* S at the [1-210](10-13) STGB in hcp Ru (tilt axis [1-210], boundary plane (10-13)), most stable site, one solute atom per 0.67 nm²: r2SCAN meta-GGA nearest Ru neighbor distance of the S solute 2.35 angstrom, S solute charge from Bader analysis -0.59 e, Voronoi volume of the S solute 14.0 Å³